DFT results

compound; space group; theory; net moment [μB per atom]
In2BiAs; P-4m2; r2SCAN+rVV10; 0.0